Simulation summary

With r2SCAN, we obtain for ilmenite-type LiNbO3 (space group R-3) (+0.75% uniaxial strain along [1-100]) an energy relative to the unstrained cell of 0.252 meV/atom and a uniaxial stress, positive in tension of 1.182 GPa.
With MACE-MPA-0 (machine-learned potential), we obtain for Ta₇Si (space group I4/mmm) a shear modulus (Hill average) of 38.46 GPa, a Young's modulus (Hill average) of 108.6 GPa, an elastic constant C11 of 280.7 GPa, an elastic constant C12 of 153.9 GPa, an elastic constant C13 of 191.9 GPa and an elastic constant C33 of 220.6 GPa.
With HSEsol, we obtain for Rb₃RuH₆ (space group Fm3̄m) (3 GPa) a largest spin moment on one atom of 0.953 μB.
Calculations on MgZn₂Cl₆ (space group C2/m) (-2.25% isotropic strain within the (001) plane) with vdW-DF-cx yield a hole mass (harmonic mean over directions) of 1.060 m_e.
With MACE-MPA-0+D3(BJ) (machine-learned potential), we obtain for MgZnSnO₄ (space group Cm) a shear modulus (Hill average) of 49.36 GPa, a Young's modulus (Hill average) of 132.4 GPa, a Poisson's ratio (Hill average) of 0.341, a longitudinal speed of sound in a polycrystal of 6.396 km/s, a transverse speed of sound in a polycrystal of 3.140 km/s and an elastic Debye temperature of 447.5 K.
When P (white, I-43m) is measured, the refractive index is 2.144 (at 589 nm, 298 K). With r2SCAN+rVV10, we obtain for simple cubic phosphorus a reflectance at 589 nm of 84.39 %, a refractive index at 589 nm of 1.140, an extinction coefficient at 589 nm of 4.964, a refractive index at 193 nm of 1.829 and an extinction coefficient at 193 nm of 2.449.
Calculations on NaBrF6 (space group R-3m) with PBEsol yield a lowest optical phonon at the zone centre (negative if imaginary) of -68.77 cm⁻¹, a mean electronic relative permittivity of 2.550, a long-wavelength refractive index (mean over directions) of 1.597 and a birefringence (extraordinary less ordinary index) of 0.064.
Calculations on Pb₂CuReO₆ (space group Fm3̄m) with r2SCAN yield a net moment of 0.1 μB/atom.
With SG4, we obtain for LiVRuSi (space group F-43m) an energy of formation of -0.5 eV/atom.
Calculations on WMo₂S₃Se₃ (space group Cm) with HISS+SOC yield a calculated band gap of 1.4 eV.
With HSE06+D3, we obtain for ordered GaTe₀.₅Se₀.₅ (space group P3̄m1) (4 GPa) a change in volume of -11.17 %.
With LAK, we obtain for YSc₄Pt₅ (space group P4/mmm) (remark: doubtful: it includes the strain energy of another functional's geometry) an energy of formation of -1.3 eV/atom.
Calculations on magnesium orthostannate (space group C2/m) ([100] axis strained by +1.5%, remaining dimensions unchanged) with r2SCAN yield a hole mass (harmonic mean over directions) of 2.203 m_e, an energy relative to the unstrained cell of 1.387 meV/atom and a uniaxial stress, positive in tension of 3.088 GPa.
With mBJ, we obtain for SrHOCl (space group P6₃mc) a calculated band gap of 7.6 eV.
Calculations on PAs₃Te₆ (space group P2₁/m) with PET-MAD-S 1.6 (machine-learned potential) yield a lowest optical phonon at the zone centre (negative if imaginary) of 15.34 cm⁻¹.
With PBEsol, we obtain for ordered Ga₀.₅Al₀.₅P₀.₇₅Sb₀.₂₅ (space group R3m) an elastic constant C44 of 34.62 GPa, a Poisson's ratio (Hill average) of 0.272, a Vickers hardness (empirical estimate) of 5.797 GPa, a longitudinal speed of sound in a polycrystal of 5.679 km/s, a transverse speed of sound in a polycrystal of 3.179 km/s and an elastic Debye temperature of 374.3 K.
Calculations on IrNi₅ (space group Cmmm) with SevenNet-0 (machine-learned potential) yield a volume of 11 Å³/atom.
Calculations on Hf₉Ni₁₁ (space group I4/m) (6 GPa) with HSE12s yield a calculated band gap of 0.0 eV.
Calculations on BiSbSeTe₂ (space group C2) with PBEsol yield a shear modulus (Hill average) of 7.00 GPa, a Young's modulus (Hill average) of 19.30 GPa, a Poisson's ratio (Hill average) of 0.378, a longitudinal speed of sound in a polycrystal of 2.221 km/s, a transverse speed of sound in a polycrystal of 0.983 km/s and an elastic Debye temperature of 105.8 K.
Calculations on In₄Ga₂P₃As₃ (space group P3m1) with HSE06 yield a volume of 25 Å³/atom.
Calculations on YInCu₂Te₄ (space group P2/m) with evGW@r2SCAN yield a calculated smallest direct gap of 0.294 eV and a median energy of the optical transitions of 3.235 eV.
Calculations on LuCu7O12 (space group Im-3) with r2SCAN yield a density of states within about 0.4 eV of the Fermi level of 0.373 states/eV per atom.
With r2SCAN+rVV10, we obtain for Ni6Ga2Cd (space group C2/m) a density of states within about 0.2 eV of the Fermi level of 0.879 states/eV per atom.
Calculations on Ni₃In₂Bi (space group P6/mmm) (+2.25% isotropic strain within the (0001) plane) with r2SCAN yield a volume of 18 Å³/atom.
Calculations on CaTa2O6 (space group P4/mmm) with MACE-MPA-0 (machine-learned potential) yield an elastic constant C44 of 52.14 GPa, a Poisson's ratio (Hill average) of 0.308, a longitudinal speed of sound in a polycrystal of 6.823 km/s, a transverse speed of sound in a polycrystal of 3.596 km/s and an elastic Debye temperature of 499.2 K.
Calculations on SbSeBr (space group P63mc) (on the lattice of SbSeCl) with QSGW yield a calculated smallest direct gap of 1.623 eV.
With HSE06, we obtain for ordered Mg₀.₇₅Zn₀.₂₅O (space group Cmmm) a calculated band gap of 5.3 eV.
Calculations on Hf₆CoTe₂ (space group P6̄2m) with OFR2 yield a density of states within about 0.2 eV of the Fermi level of 0.527 states/eV per atom.
Calculations on Cr₆InP (space group Pm3̄) with PBEsol yield a volume of 12 Å³/atom.
With DSH, we obtain for InGa5P2As4 (space group Pm) (-1.2% biaxial strain in the (001) plane) a calculated band gap of 1.6 eV.
With HSE06+D3, we obtain for FeNb2S6 (space group Cm) (+1.6% uniaxial strain along [010]) a volume of 18 Å³/atom.
With r2SCAN, we obtain for LaVMnP2 (space group I-4m2) (on the lattice of SrVMnP2) (remark: doubtful) a density of states within about 0.2 eV of the Fermi level of 0.475 states/eV per atom, a spin polarisation near the Fermi level of -44.77 %, a largest spin moment on one atom of 3.551 μB and an orbital moment of the most magnetic element of 0.017 μB.